Calculated properties

Compound; Symmetry; Case; Functional; Remark; Work function [eV]
Mn2Ga2Sn(0001) surface; P-3m1; t_film = 9.9 Å; optPBE-vdW; doubtful; 4.52
Co2Al3; R-3m; (10-11) surface, 4.7 Å film; PBEsol; -; 4.17
Ca2RhN2(001) surface; I4/mmm; t_film = 18.4 Å; PBEsol; -; 2.65
Sc2ZrN2; R-3m; (11-20) surface, 11.2 Å film; HSEsol; -; 3.09
Ag2In2Sn(101) surface; P4/mbm; t_film = 7.6 Å; r2SCAN+SOC; -; 4.11
Mo4GaGeC2; P-6m2; (11-20) surface, 7.7 Å film; HISS; -; 4.20
ordered InP0.6As0.4(11-20) surface; R-3m; t_film = 7.8 Å; r2SCAN+D4; -; 4.86
Ti6C2N(001) surface; P42/mnm; t_film = 9.2 Å; r²SCAN; -; 3.14